[DFT (PBEsol)] CuCo2Nb in Fm-3m, no. 225, (110) face, 4.1 Å thick film: work function φ = 4.43 eV